Relaxed structures from a DFT study of Co substituting for Si at the Σ5 (210)[001] symmetric tilt grain boundary in fluorite NiSi2

They can include metastable forms and reference structures, such as a clean host or a free molecule. Learned potentials proposed many of the starting structures, and made any amorphous part.

A periodic cell (CoNi84Si167, net moment 1.7 μB), relaxed in r2SCAN with the first 42 atoms held:
252
Lattice="10.7722 0 0 5.3861 12.0437 0 0 0 25.7388" pbc="T T T"
Si 12.147 4.046 0.102
Si 4.014 4.057 0.12
Ni 2.696 5.966 0.09
Si 9.455 10.068 0.102
Si 12.093 10.079 0.12
Ni 10.775 11.988 0.09
Si 9.263 4.115 0.163
Si 6.57 10.136 0.163
Si 6.797 3.93 0.279
Si 14.876 9.952 0.279
Ni 10.621 0.058 0.409
Ni 7.928 6.08 0.409
Si 1.195 1.73 1.262
Si 4.316 1.717 1.298
Si 9.155 1.817 1.287
Si 12.395 7.739 1.298
Si 6.462 7.84 1.287
Si 9.274 7.751 1.262
Ni 6.696 1.787 1.36
Ni 4.003 7.809 1.36
Ni 10.716 3.628 1.915
Ni 8.023 9.65 1.915
Ni 5.268 3.761 1.99
Ni 13.347 9.783 1.99
Si 3.988 5.501 23.761
Si 6.817 5.533 23.784
Si 9.336 5.643 23.813
Si 12.13 5.596 23.805
Si 12.068 11.523 23.761
Si 9.437 11.618 23.805
Si 14.896 11.555 23.784
Si 6.643 11.665 23.813
Ni 5.478 3.757 24.126
Ni 10.667 3.772 24.136
Ni 7.974 9.794 24.136
Ni 13.557 9.779 24.126
Si 9.615 1.795 24.716
Si 6.922 7.817 24.716
Si 6.573 1.77 24.83
Si 3.88 7.792 24.83
Si 2.765 2.062 25.245
Si 10.844 8.084 25.245
Si 12.137 5.445 2.306
Si 3.983 5.641 2.291
Si 9.444 11.467 2.307
Si 12.061 11.662 2.29
Si 6.719 5.474 2.424
Si 9.37 5.472 2.359
Si 6.677 11.494 2.361
Si 14.799 11.494 2.426
Ni 2.698 1.209 3.014
Ni 10.777 7.231 3.014
Ni 8.15 1.217 3.223
Ni 5.458 7.24 3.222
Si 6.712 2.993 3.599
Si 12.111 3.008 3.647
Si 9.417 9.03 3.648
Si 14.793 9.016 3.597
Si 4.006 3.028 3.692
Si 9.45 3.017 3.736
Si 6.758 9.039 3.738
Si 12.086 9.052 3.691
Ni 2.654 4.867 4.143
Ni 10.733 10.889 4.144
Ni 8.099 4.84 4.199
Ni 5.408 10.861 4.204
Si 1.384 0.587 4.838
Si 4.02 0.607 4.832
Si 9.46 6.609 4.836
Si 12.101 6.63 4.832
Si 6.726 0.579 4.879
Si 9.46 0.576 4.905
Si 4.031 6.602 4.875
Si 6.768 6.6 4.905
Ni 5.371 2.381 5.485
Ni 10.833 2.38 5.502
Ni 8.14 8.403 5.505
Ni 13.453 8.407 5.479
Si 4.022 4.217 5.987
Si 6.735 4.184 5.994
Si 9.45 4.199 6.008
Si 12.146 4.222 6.001
Si 6.758 10.222 6.016
Si 9.455 10.246 6.003
Si 12.102 10.238 5.987
Si 14.82 10.204 6.002
Ni 10.79 5.992 6.64
Ni 8.1 12.015 6.642
Ni 5.382 5.964 6.671
Ni 13.464 11.982 6.674
Si 9.44 1.729 7.248
Si 6.731 1.746 7.278
Si 1.376 1.754 7.271
Si 4.063 1.767 7.299
Si 4.04 7.776 7.271
Si 6.746 7.754 7.253
Si 9.455 7.778 7.274
Si 12.136 7.793 7.285
Ni 8.097 3.563 7.748
Ni 2.708 3.601 7.775
Ni 5.412 9.588 7.768
Ni 10.789 9.623 7.775
Si 9.438 5.355 8.419
Si 12.125 5.378 8.439
Si 6.759 11.381 8.432
Si 9.436 11.401 8.445
Si 4.074 5.348 8.504
Si 6.731 5.318 8.464
Si 14.808 11.338 8.474
Si 12.161 11.362 8.51
Ni 10.778 1.094 9.034
Ni 8.084 7.115 9.035
Ni 5.414 1.114 9.088
Ni 13.479 7.145 9.062
Si 9.446 2.917 9.531
Si 6.778 2.933 9.646
Si 1.337 2.962 9.555
Si 4.049 2.969 9.644
Si 6.758 8.939 9.558
Si 9.412 8.985 9.556
Si 12.119 8.989 9.648
Si 4.085 8.946 9.656
Ni 10.762 4.746 10.221
Ni 8.093 10.774 10.239
Ni 5.431 4.715 10.263
Ni 13.512 10.72 10.28
Si 1.265 0.479 10.912
Si 4.103 0.517 10.906
Si 4.029 6.467 10.915
Si 9.345 6.512 10.916
Si 12.15 6.538 10.864
Si 6.732 0.415 10.952
Si 9.522 0.366 10.957
Si 6.821 6.398 10.956
Ni 2.608 2.243 11.242
Ni 8.197 2.239 11.268
Ni 5.492 8.264 11.295
Ni 10.677 8.291 11.256
Si 9.253 4.211 11.848
Si 12.243 4.212 11.935
Si 6.562 10.245 11.856
Si 9.597 10.277 11.963
Si 5.273 3.99 12.391
Si 13.45 9.91 12.382
Ni 13.409 6.005 12.807
Ni 5.386 0.077 12.987
Si 9.592 1.92 13.038
Si 4.064 2.006 12.994
Si 6.71 1.994 12.97
Si 6.911 7.91 13.049
Si 12.15 7.947 12.99
Si 1.318 2.076 13.144
Si 4.012 7.892 13.055
Si 9.367 8.104 13.147
Ni 8.235 5.941 13.223
Ni 5.537 12.026 13.238
Si 6.885 4.292 14.128
Si 11.859 10.306 14.145
Si 14.992 10.315 14.138
Si 9.67 4.213 14.174
Ni 12.136 4.221 14.215
Si 3.757 4.415 14.243
Si 7.003 10.245 14.165
Ni 9.473 10.254 14.226
Ni 8.151 2.385 14.784
Ni 5.532 8.495 14.789
Ni 2.817 2.28 14.863
Ni 10.894 8.259 14.851
Co 3.941 6.604 15.103
Si 4.11 0.404 15.161
Si 9.484 0.537 15.224
Si 6.726 0.568 15.168
Si 12.299 6.406 15.166
Si 1.375 0.554 15.289
Si 6.707 6.565 15.252
Si 9.42 6.568 15.286
Ni 5.462 4.731 15.92
Ni 13.463 10.822 15.873
Ni 10.713 4.824 16.08
Ni 8.039 10.845 16.09
Si 1.366 3.039 16.457
Si 6.772 2.983 16.532
Si 4.04 8.949 16.471
Si 9.455 9.043 16.461
Si 4.099 2.978 16.56
Si 9.417 3.01 16.603
Si 6.734 9.04 16.618
Si 12.141 9.014 16.563
Ni 5.445 1.131 17.022
Ni 10.755 1.174 17.055
Ni 8.063 7.199 17.071
Ni 13.438 7.219 17.145
Si 4.052 5.454 17.59
Si 6.716 5.419 17.716
Si 12.146 11.413 17.697
Si 14.779 11.433 17.687
Si 9.4 5.444 17.774
Si 12.114 5.449 17.761
Si 6.706 11.463 17.766
Si 9.441 11.466 17.755
Ni 2.71 3.644 18.332
Ni 8.054 3.625 18.387
Ni 5.331 9.661 18.364
Ni 10.771 9.662 18.367
Si 4.06 1.807 18.842
Si 1.342 1.841 18.852
Si 6.719 1.792 18.868
Si 9.419 1.801 18.874
Si 4.011 7.832 18.892
Si 6.705 7.836 18.868
Si 12.112 7.834 18.899
Si 9.42 7.85 18.866
Ni 8.067 0.018 19.507
Ni 2.691 0.066 19.541
Ni 5.364 6.049 19.494
Ni 10.759 6.069 19.566
Si 4.022 4.262 20.13
Si 6.705 4.265 20.125
Si 9.416 4.279 20.133
Si 12.124 4.268 20.134
Si 6.719 10.311 20.112
Si 9.417 10.296 20.146
Si 14.786 10.275 20.133
Si 12.103 10.269 20.159
Ni 5.374 2.42 20.631
Ni 10.758 2.446 20.627
Ni 8.05 8.473 20.624
Ni 13.451 8.449 20.674
Si 6.729 0.641 21.302
Si 1.353 0.697 21.337
Si 9.406 0.657 21.294
Si 4.035 6.663 21.297
Si 6.705 6.68 21.29
Si 9.417 6.718 21.342
Si 4.006 0.678 21.364
Si 12.086 6.696 21.37
Ni 2.68 4.902 21.943
Ni 8.062 4.92 21.905
Ni 5.382 10.944 21.9
Ni 10.755 10.926 21.947
Si 6.737 3.052 22.421
Si 9.398 3.096 22.408
Si 6.704 9.117 22.409
Si 14.826 9.079 22.434
Si 4.045 3.055 22.496
Si 12.083 3.087 22.506
Si 9.385 9.11 22.505
Si 12.117 9.075 22.518
Ni 2.659 1.311 23.136
Ni 8.071 1.268 23.107
Ni 5.378 7.288 23.108
Ni 10.731 7.332 23.137

A periodic cell (CoNi84Si167), relaxed in r2SCAN with the first 42 atoms held:
252
Lattice="10.7722 0 0 5.3861 12.0437 0 0 0 25.7388" pbc="T T T"
Si 12.147 4.046 0.102
Si 4.014 4.057 0.12
Ni 2.696 5.966 0.09
Si 9.455 10.068 0.102
Si 12.093 10.079 0.12
Ni 10.775 11.988 0.09
Si 9.263 4.115 0.163
Si 6.57 10.136 0.163
Si 6.797 3.93 0.279
Si 14.876 9.952 0.279
Ni 10.621 0.058 0.409
Ni 7.928 6.08 0.409
Si 1.195 1.73 1.262
Si 4.316 1.717 1.298
Si 9.155 1.817 1.287
Si 12.395 7.739 1.298
Si 6.462 7.84 1.287
Si 9.274 7.751 1.262
Ni 6.696 1.787 1.36
Ni 4.003 7.809 1.36
Ni 10.716 3.628 1.915
Ni 8.023 9.65 1.915
Ni 5.268 3.761 1.99
Ni 13.347 9.783 1.99
Si 3.988 5.501 23.761
Si 6.817 5.533 23.784
Si 9.336 5.643 23.813
Si 12.13 5.596 23.805
Si 12.068 11.523 23.761
Si 9.437 11.618 23.805
Si 14.896 11.555 23.784
Si 6.643 11.665 23.813
Ni 5.478 3.757 24.126
Ni 10.667 3.772 24.136
Ni 7.974 9.794 24.136
Ni 13.557 9.779 24.126
Si 9.615 1.795 24.716
Si 6.922 7.817 24.716
Si 6.573 1.77 24.83
Si 3.88 7.792 24.83
Si 2.765 2.062 25.245
Si 10.844 8.084 25.245
Si 12.139 5.446 2.308
Si 3.984 5.642 2.294
Si 9.444 11.467 2.309
Si 12.062 11.664 2.292
Si 6.719 5.475 2.425
Si 9.37 5.473 2.36
Si 6.679 11.498 2.352
Si 14.796 11.5 2.419
Ni 2.698 1.212 3.015
Ni 10.778 7.232 3.013
Ni 8.147 1.224 3.22
Ni 5.458 7.243 3.225
Si 6.711 2.998 3.602
Si 9.421 9.033 3.646
Si 14.794 9.021 3.596
Si 4.005 3.035 3.694
Si 9.451 3.02 3.74
Si 12.111 3.012 3.652
Si 6.758 9.044 3.734
Si 12.085 9.054 3.691
Ni 2.655 4.87 4.149
Ni 8.1 4.843 4.201
Ni 5.41 10.873 4.186
Ni 10.733 10.893 4.15
Si 1.383 0.594 4.839
Si 4.021 0.615 4.835
Si 9.462 6.613 4.835
Si 12.102 6.634 4.832
Si 6.72 0.592 4.874
Si 9.461 0.587 4.897
Si 4.034 6.605 4.881
Si 6.769 6.603 4.908
Ni 5.365 2.391 5.488
Ni 10.83 2.385 5.512
Ni 8.145 8.409 5.5
Ni 13.453 8.411 5.482
Si 4.02 4.227 6.004
Si 6.734 4.191 5.999
Si 9.446 4.207 6.015
Si 12.147 4.229 6.007
Si 6.764 10.236 5.994
Si 12.107 10.245 5.99
Si 14.816 10.221 5.978
Si 9.453 10.252 6.008
Ni 10.793 5.999 6.637
Ni 8.102 12.026 6.647
Ni 5.386 5.97 6.679
Ni 13.461 12.001 6.657
Si 6.749 7.763 7.244
Si 9.439 1.737 7.262
Si 1.375 1.763 7.282
Si 4.057 1.786 7.306
Si 6.728 1.763 7.279
Si 4.038 7.776 7.276
Si 9.467 7.79 7.269
Si 12.136 7.799 7.29
Ni 5.412 9.606 7.72
Ni 2.699 3.613 7.787
Ni 8.091 3.572 7.758
Ni 10.793 9.638 7.78
Si 9.441 5.359 8.417
Si 14.805 11.35 8.447
Si 6.766 11.382 8.433
Si 9.45 11.421 8.443
Si 6.724 5.334 8.483
Si 4.066 5.374 8.535
Si 12.115 5.387 8.453
Si 12.152 11.394 8.49
Ni 8.105 7.133 9.025
Ni 10.782 1.087 9.055
Ni 5.413 1.152 9.093
Ni 13.467 7.148 9.075
Si 9.436 2.912 9.545
Si 6.787 8.978 9.5
Si 1.334 2.959 9.566
Si 4.06 8.975 9.592
Si 9.46 8.977 9.58
Si 12.13 8.992 9.649
Si 4.036 2.998 9.662
Si 6.769 2.973 9.668
Ni 10.739 4.734 10.224
Ni 8.13 10.774 10.235
Ni 13.495 10.75 10.235
Ni 5.403 4.765 10.292
Si 1.264 0.454 10.929
Si 4.108 0.512 10.9
Si 6.803 6.464 10.914
Si 9.332 6.529 10.924
Si 12.174 6.487 10.894
Si 6.723 0.417 10.955
Si 9.503 0.354 10.974
Si 4.001 6.596 11.087
Ni 5.51 8.381 11.159
Ni 2.602 2.227 11.258
Ni 8.188 2.256 11.293
Ni 10.742 8.252 11.284
Si 12.191 4.167 11.941
Si 9.213 4.259 11.863
Si 6.62 10.215 11.87
Si 9.595 10.233 11.961
Si 13.561 9.765 12.259
Si 5.256 3.986 12.385
Ni 13.338 5.861 12.907
Ni 5.373 0.022 12.988
Si 9.593 1.842 13.046
Si 4.068 1.952 12.996
Si 6.669 1.976 12.966
Co 3.936 7.923 13.044
Si 12.3 7.902 13.041
Si 1.262 2.016 13.14
Si 6.431 7.816 13.059
Ni 8.088 6.176 13.249
Si 9.453 8.064 13.168
Ni 5.522 11.899 13.28
Si 11.917 10.274 14.046
Si 6.864 4.343 14.117
Si 14.957 10.12 14.117
Ni 12.097 4.143 14.247
Si 9.586 4.221 14.169
Si 3.718 4.272 14.21
Si 6.996 10.151 14.197
Ni 9.425 10.178 14.209
Ni 8.11 2.389 14.761
Ni 2.791 2.202 14.853
Ni 10.943 8.255 14.86
Si 3.955 6.693 14.995
Ni 5.517 8.468 14.955
Si 4.105 0.345 15.141
Si 6.701 0.547 15.143
Si 12.174 6.335 15.149
Si 9.477 0.492 15.188
Si 1.347 0.487 15.289
Si 6.773 6.585 15.306
Si 9.422 6.582 15.292
Ni 5.349 4.818 15.873
Ni 13.449 10.826 15.852
Ni 10.653 4.783 16.077
Ni 8.048 10.818 16.105
Si 12.111 3.002 16.448
Si 4.056 2.982 16.544
Si 6.722 3.011 16.501
Si 9.478 9.028 16.459
Si 14.8 9.027 16.55
Si 9.376 2.968 16.593
Si 12.162 9.016 16.559
Si 6.761 9.029 16.681
Ni 5.423 1.149 16.999
Ni 13.486 7.153 17.003
Ni 10.739 1.152 17.052
Ni 8.098 7.188 17.11
Si 4.046 5.413 17.683
Si 6.69 5.424 17.696
Si 12.104 5.424 17.725
Si 12.136 11.427 17.678
Si 14.767 11.428 17.687
Si 9.396 5.42 17.793
Si 6.702 11.453 17.77
Si 9.447 11.462 17.754
Ni 2.688 3.625 18.338
Ni 8.008 3.624 18.366
Ni 5.325 9.658 18.401
Ni 10.791 9.655 18.36
Si 4.05 1.797 18.843
Si 12.137 7.811 18.846
Si 1.327 1.822 18.851
Si 6.697 1.787 18.859
Si 9.397 1.804 18.866
Si 4.006 7.802 18.861
Si 6.712 7.83 18.896
Si 9.44 7.847 18.885
Ni 8.054 0.017 19.497
Ni 2.692 0.051 19.541
Ni 5.367 6.04 19.509
Ni 10.786 6.062 19.555
Si 4.012 4.248 20.142
Si 6.701 4.255 20.136
Si 9.406 4.276 20.114
Si 12.122 4.256 20.144
Si 6.718 10.306 20.13
Si 9.427 10.286 20.144
Si 12.102 10.266 20.161
Si 14.778 10.284 20.15
Ni 5.363 2.414 20.634
Ni 10.742 2.441 20.619
Ni 13.451 8.431 20.641
Ni 8.059 8.47 20.636
Si 6.723 0.639 21.299
Si 1.348 0.697 21.333
Si 9.396 0.653 21.291
Si 4.035 6.657 21.306
Si 6.708 6.676 21.298
Si 9.432 6.714 21.337
Si 4.002 0.672 21.366
Si 12.089 6.688 21.372
Ni 2.681 4.895 21.949
Ni 8.072 4.92 21.9
Ni 5.379 10.948 21.911
Ni 10.756 10.923 21.949
Si 6.737 3.054 22.42
Si 9.397 3.094 22.408
Si 6.704 9.118 22.413
Si 14.821 9.075 22.426
Si 4.042 3.047 22.506
Si 12.076 3.082 22.503
Si 9.387 9.107 22.511
Si 12.121 9.069 22.508
Ni 2.654 1.308 23.136
Ni 8.068 1.268 23.104
Ni 5.377 7.289 23.11
Ni 10.734 7.33 23.137

A periodic cell (CoNi84Si167), relaxed in r2SCAN with the first 42 atoms held:
252
Lattice="10.7722 0 0 5.3861 12.0437 0 0 0 25.7388" pbc="T T T"
Si 12.147 4.046 0.102
Si 4.014 4.057 0.12
Ni 2.696 5.966 0.09
Si 9.455 10.068 0.102
Si 12.093 10.079 0.12
Ni 10.775 11.988 0.09
Si 9.263 4.115 0.163
Si 6.57 10.136 0.163
Si 6.797 3.93 0.279
Si 14.876 9.952 0.279
Ni 10.621 0.058 0.409
Ni 7.928 6.08 0.409
Si 1.195 1.73 1.262
Si 4.316 1.717 1.298
Si 9.155 1.817 1.287
Si 12.395 7.739 1.298
Si 6.462 7.84 1.287
Si 9.274 7.751 1.262
Ni 6.696 1.787 1.36
Ni 4.003 7.809 1.36
Ni 10.716 3.628 1.915
Ni 8.023 9.65 1.915
Ni 5.268 3.761 1.99
Ni 13.347 9.783 1.99
Si 3.988 5.501 23.761
Si 6.817 5.533 23.784
Si 9.336 5.643 23.813
Si 12.13 5.596 23.805
Si 12.068 11.523 23.761
Si 9.437 11.618 23.805
Si 14.896 11.555 23.784
Si 6.643 11.665 23.813
Ni 5.478 3.757 24.126
Ni 10.667 3.772 24.136
Ni 7.974 9.794 24.136
Ni 13.557 9.779 24.126
Si 9.615 1.795 24.716
Si 6.922 7.817 24.716
Si 6.573 1.77 24.83
Si 3.88 7.792 24.83
Si 2.765 2.062 25.245
Si 10.844 8.084 25.245
Si 12.137 5.445 2.309
Si 3.982 5.641 2.293
Si 9.444 11.468 2.309
Si 12.062 11.663 2.293
Si 6.719 5.475 2.426
Si 9.37 5.473 2.362
Si 6.677 11.495 2.362
Si 14.797 11.498 2.425
Ni 2.698 1.212 3.016
Ni 10.777 7.232 3.018
Ni 8.149 1.22 3.224
Ni 5.455 7.241 3.225
Si 6.713 2.996 3.601
Si 9.418 9.033 3.649
Si 14.79 9.018 3.602
Si 4.008 3.032 3.696
Si 9.45 3.02 3.74
Si 12.108 3.009 3.652
Si 6.755 9.043 3.736
Si 12.083 9.055 3.693
Ni 10.731 10.894 4.149
Ni 8.099 4.843 4.204
Ni 2.651 4.868 4.151
Ni 5.404 10.866 4.201
Si 1.379 0.591 4.838
Si 4.019 0.614 4.837
Si 9.459 6.612 4.842
Si 12.098 6.632 4.838
Si 6.725 0.584 4.881
Si 9.457 0.582 4.911
Si 4.028 6.606 4.88
Si 6.766 6.603 4.908
Ni 5.376 2.387 5.491
Ni 10.828 2.383 5.508
Ni 8.137 8.408 5.501
Ni 13.447 8.41 5.49
Si 4.024 4.221 5.992
Si 6.738 4.192 6.004
Si 9.446 4.202 6.018
Si 12.143 4.225 6.009
Si 6.753 10.227 6.011
Si 9.449 10.25 6.007
Si 12.099 10.245 5.993
Si 14.813 10.214 6
Ni 8.091 12.021 6.645
Ni 5.381 5.971 6.676
Ni 10.787 5.994 6.65
Ni 13.46 11.992 6.679
Si 6.744 7.763 7.249
Si 9.434 1.746 7.266
Si 1.37 1.764 7.28
Si 4.057 1.773 7.297
Si 6.731 1.759 7.289
Si 4.038 7.779 7.278
Si 9.45 7.782 7.271
Si 12.133 7.793 7.298
Ni 2.71 3.602 7.776
Ni 8.1 3.579 7.77
Ni 5.404 9.599 7.758
Ni 10.781 9.628 7.782
Si 9.445 5.362 8.445
Si 12.13 5.378 8.445
Si 6.742 11.392 8.431
Si 9.423 11.405 8.446
Si 4.073 5.346 8.507
Si 6.723 5.325 8.479
Si 12.151 11.376 8.509
Si 14.809 11.36 8.482
Ni 8.08 7.121 9.029
Ni 5.396 1.124 9.087
Ni 10.771 1.119 9.051
Ni 13.485 7.143 9.083
Si 6.755 8.944 9.546
Si 1.345 2.974 9.566
Si 9.442 2.953 9.583
Si 4.071 8.971 9.636
Si 9.407 8.982 9.566
Si 12.127 9.002 9.643
Si 6.775 2.937 9.66
Si 4.036 2.975 9.658
Ni 10.787 4.757 10.238
Ni 8.066 10.773 10.238
Ni 5.418 4.713 10.275
Ni 13.507 10.749 10.275
Si 6.725 0.432 10.933
Si 1.257 0.507 10.913
Si 4.076 0.511 10.888
Si 4.035 6.449 10.946
Si 6.804 6.423 10.941
Si 9.36 6.51 10.884
Si 12.171 6.539 10.896
Si 9.521 0.401 11.004
Ni 8.197 2.242 11.274
Ni 2.604 2.261 11.273
Ni 5.472 8.298 11.27
Ni 10.696 8.289 11.253
Si 6.51 10.277 11.848
Si 9.57 10.25 11.941
Si 9.345 4.225 11.992
Si 12.246 4.241 11.978
Si 5.454 3.966 12.414
Si 13.368 9.983 12.38
Ni 5.344 0.011 12.933
Ni 8.176 6.073 12.922
Ni 13.454 6.069 12.949
Si 6.683 1.913 12.965
Si 4.094 1.97 12.986
Si 6.844 7.943 13.039
Si 3.989 8.002 12.97
Si 12.133 7.969 12.999
Si 9.362 8.112 13.143
Si 9.486 2.047 13.164
Si 1.329 2.089 13.18
Ni 0.083 0.085 13.267
Si 3.793 4.302 14.141
Si 14.946 10.354 14.126
Co 9.414 4.173 14.227
Ni 12.177 4.211 14.232
Si 7.093 4.316 14.153
Ni 9.431 10.231 14.216
Si 6.944 10.252 14.152
Si 11.806 10.288 14.172
Ni 7.953 2.22 14.834
Ni 5.405 8.45 14.783
Ni 2.846 2.252 14.864
Ni 10.847 8.235 14.859
Si 4.084 0.356 15.144
Si 9.432 6.356 15.118
Si 12.169 6.386 15.145
Si 6.633 0.487 15.216
Si 4.01 6.605 15.173
Si 6.779 6.591 15.195
Si 9.427 0.526 15.259
Si 1.354 0.563 15.299
Ni 5.397 4.838 15.864
Ni 13.423 10.781 15.899
Ni 10.804 4.811 16.148
Ni 7.99 10.823 16.074
Si 9.395 3.048 16.419
Si 1.38 3.011 16.458
Si 6.688 2.993 16.533
Si 9.432 9.039 16.456
Si 14.802 9.021 16.529
Si 4.088 3.007 16.561
Si 6.709 9.01 16.593
Si 12.116 8.97 16.562
Ni 5.368 1.124 17.05
Ni 10.736 1.189 17.044
Ni 8.083 7.181 17.01
Ni 13.502 7.16 17.023
Si 4.068 5.409 17.69
Si 6.71 5.438 17.684
Si 12.119 11.424 17.71
Si 14.769 11.451 17.69
Si 9.428 5.447 17.758
Si 12.137 5.438 17.786
Si 9.4 11.434 17.752
Si 6.688 11.469 17.763
Ni 8.033 3.643 18.321
Ni 2.726 3.627 18.362
Ni 5.335 9.658 18.366
Ni 10.772 9.653 18.363
Si 1.332 1.833 18.848
Si 9.402 1.837 18.833
Si 6.725 7.826 18.848
Si 9.411 7.836 18.843
Si 4.041 1.786 18.874
Si 6.714 1.798 18.852
Si 4.016 7.817 18.866
Si 12.129 7.82 18.859
Ni 2.672 0.043 19.548
Ni 8.065 0.026 19.5
Ni 5.374 6.049 19.501
Ni 10.773 6.086 19.574
Si 6.717 4.26 20.113
Si 9.407 4.285 20.093
Si 12.124 4.269 20.143
Si 6.708 10.3 20.122
Si 9.418 10.285 20.147
Si 14.787 10.285 20.134
Si 4.035 4.248 20.16
Si 12.098 10.274 20.156
Ni 5.39 2.416 20.637
Ni 10.747 2.454 20.614
Ni 13.454 8.441 20.638
Ni 8.049 8.462 20.615
Si 6.735 0.636 21.304
Si 1.339 0.698 21.335
Si 9.403 0.666 21.282
Si 4.039 6.664 21.302
Si 6.707 6.676 21.295
Si 9.426 6.721 21.344
Si 4.006 0.673 21.357
Si 12.086 6.7 21.378
Ni 2.684 4.902 21.946
Ni 8.071 4.918 21.892
Ni 5.372 10.947 21.906
Ni 10.753 10.924 21.948
Si 6.746 3.054 22.424
Si 9.401 3.096 22.401
Si 6.703 9.118 22.405
Si 14.82 9.077 22.424
Si 4.049 3.05 22.504
Si 12.076 3.087 22.5
Si 9.383 9.104 22.503
Si 12.121 9.072 22.507
Ni 2.656 1.311 23.13
Ni 8.074 1.267 23.108
Ni 5.378 7.289 23.109
Ni 10.734 7.334 23.143
